We ran r²SCAN with HSE06 band edges on N vacancy in YSi3N5 [P212121] (site 4a at 0.18 0.7 0.7) (remark: further charges may be stable) and found that its number of unpaired electrons (q = +3) is 0.00, its number of unpaired electrons (q = +1) is 0.00, its number of unpaired electrons (q = -1) is 0.00, its number of unpaired electrons (q = -2) is 1 and its number of unpaired electrons (q = -3) is 0.00.
When Sb on Sn's site in Cu2ZnSnSeS3 [P1] is calculated with r²SCAN with HSE06 band edges, the number of unpaired electrons (q = +1) is 0.00, the number of unpaired electrons (q = 0) is 1 and the number of unpaired electrons (q = -1) is 0.00.
We ran r²SCAN with HSE06 band edges on interstitial Y in rhombohedral YOF [R-3m] (remark: further charges may be stable) and found that its number of unpaired electrons (q = +3) is 0.00, its number of unpaired electrons (q = +2) is 1, its number of unpaired electrons (q = 0) is 1 and its number of unpaired electrons (q = -1) is 0.00.
We ran r²SCAN with HSE06 band edges on Se on P's site in RhSbP [P21/c] (remark: further charges may be stable) and found that its number of unpaired electrons (q = +1) is 0.00 and its number of unpaired electrons (q = 0) is 1.
When the point defect F_S in CsSCN [Pnma, no. 62] is calculated with r²SCAN+rVV10 with HSE06 band edges, the number of unpaired electrons (q = +1) is 0.00, the number of unpaired electrons (q = 0) is 1 and the number of unpaired electrons (q = -1) is 0.00.
When Ce on Zn's site in Zn3WN4 [Pmn21] (site 2a at 0 0.17 0) is calculated with r²SCAN with HSE06 band edges, the number of unpaired electrons (q = +2) is 0.00, the number of unpaired electrons (q = +1) is 1, the number of unpaired electrons (q = 0) is 2 and the number of unpaired electrons (q = -1) is 3.
We ran r²SCAN with HSE06 band edges on the point defect V_Ge in AlGeP [P3m1, no. 156] (crystallographic site 1c: x/a = 2/3, y/b = 1/3, z/c = 0.65) (remark: further charges may be stable) and found that its number of unpaired electrons (q = 0) is 0.00, its number of unpaired electrons (q = -1) is 1 and its number of unpaired electrons (q = -2) is 0.00.
When the point defect V_Rb in monoclinic RbTaO3 [C2/m, no. 12] (4g (0, 0.23, 0)) is calculated with r²SCAN with HSE06 band edges, the number of unpaired electrons (q = +2) is 1, the number of unpaired electrons (q = +1) is 0.00 and the number of unpaired electrons (q = -1) is 0.00.